DFT results

[r2SCAN+SOC] AlAg6 (space group C2/m, no. 12), gold substituting for silver (next to 11 Ag and 1 Al), 1 in 24: density of states within about 0.4 eV of the Fermi level = 0.261 states/eV per atom
[LDA] InPt2MgBa (space group I-4m2, no. 119), nickel substituting for platinum, 25% Ni: density of states within about 0.4 eV of the Fermi level = 0.503 states/eV per atom
[HISS] Pd6BaSi4 (space group P-6m2, no. 187), neutral silicon self-interstitial, 33-atom cell: density of states within about 0.4 eV of the Fermi level = 0.301 states/eV per atom
[r2SCAN] CuCa4 (space group P-1, no. 2), neutral vacant calcium site (7-fold site), 30-atom cell: density of states within about 0.4 eV of the Fermi level = 0.881 states/eV per atom
[LDA] PdPtRhCr (space group P4mm, no. 99): density of states within about 0.4 eV of the Fermi level = 0.981 states/eV per atom, largest spin moment on one atom = 1.272 μB
[rev-vdW-DF2] Hf4SiN2 (space group Cmcm), Al substituting for Si, 1 in 4: density of states within about 0.4 eV of the Fermi level = 0.378 states/eV per atom
[PBEsol] Al3Ru2 (space group I4/mmm, no. 139), copper substituting for aluminum (next to 6 Al and 8 Ru), 1 in 15: density of states within about 0.4 eV of the Fermi level = 0.388 states/eV per atom
[r2SCAN+SOC] AlLa2SrO (space group P4/mmm, no. 123), neutral strontium-on-aluminum antisite, 30-atom cell: density of states within about 0.4 eV of the Fermi level = 0.673 states/eV per atom
[r2SCAN+rVV10] Hf3S4Te2 (space group C2/m, no. 12), niobium substituting for hafnium (5-fold site), 1 in 9: density of states within about 0.4 eV of the Fermi level = 0.259 states/eV per atom
[r2SCAN+SOC] AgAu5 (space group P4/mmm, no. 123): density of states within about 0.4 eV of the Fermi level = 0.292 states/eV per atom
[PBEsol] HgZn2Au2Y2 (space group C2/m, no. 12): density of states within about 0.4 eV of the Fermi level = 0.528 states/eV per atom, energy of mixing from Y2Au2Zn3 and Y2Au2Hg3 in the C2/m structure = -16.69 meV/atom
[r2SCAN] MnCrV2 (space group Fm-3m, no. 225), neutral nitrogen at an interstitial site, 32-atom cell: density of states within about 0.4 eV of the Fermi level = 0.627 states/eV per atom